{"formula": "Mg6Se5S", "sg": "C2/m", "xc": "hybrid DFT (HSE06)", "calculated least direct gap [eV]": 2.88}
{"formula": "Ag2HgSiSe4", "sg": "Pmn21", "xc": "hybrid DFT (HSE06)", "net magnetic moment [μB per atom]": 0.00}
{"formula": "NaSb", "sg": "P21/c", "xc": "hybrid DFT (HSE06)", "calculated least direct gap [eV]": 1.08, "experiment": "band gap = 0.82 eV"}
{"formula": "CaZnSe2", "sg": "Pmn21", "xc": "r2SCAN+rVV10", "formation energy [eV per atom]": -1.45}
{"formula": "Ba3CrS5 (10-11)", "sg": "P63/mcm", "xc": "DFT (r2SCAN)", "remark": "perhaps lowered by a distortion", "surface energy [J/m²]": 0.51}
{"formula": "Na2Cu5Si4O14", "sg": "P-1", "xc": "Boltzmann equation in r2SCAN+U", "remark": "without scattering by spins", "ratio of the lattice thermal conductivity in r2SCAN+U at 300 K in the best direction to that in the worst": 3.9, "lattice thermal conductivity in r2SCAN+U at 300 K in the worst direction [W/(m K)]": 1.87, "mean lattice thermal conductivity at 300 K by the Boltzmann equation in r2SCAN+U [W/(m K)]": 5.30}
{"formula": "Pd5GeSb (112)", "sg": "P4/mmm", "xc": "DFT (r2SCAN)", "work function [eV]": 4.81}
{"formula": "La6Al11TaO28", "sg": "C2", "case": "gap: G0W0, wavelength: 193, period: 100, width: 30, height: 150", "xc": "Meep, on r2SCAN with the gap of G0W0 from r2SCAN", "wire-grid extinction ratio at 193 nm [dB]": -0.1, "wire-grid transmittance at 193 nm [%]": 96}
{"formula": "CdZn2S3", "sg": "Cc", "xc": "r2SCANh", "electronic permittivity": 5.22, "lowest optical vibration at Γ [cm⁻¹]": 56, "highest vibration at Γ, with the longitudinal shift [cm⁻¹]": 341}
{"formula": "SrPtSi", "sg": "P-6m2", "xc": "DFT (r2SCAN)", "net magnetic moment [μB per atom]": 0.00}
{"formula": "Ir3Te8", "sg": "R-3", "xc": "DFT (r2SCAN)", "shear modulus [GPa]": 55, "Young's modulus [GPa]": 133}
{"formula": "Hf5Al2C3", "sg": "R-3m", "xc": "DFT (r2SCAN)", "formation energy [eV per atom]": -0.85}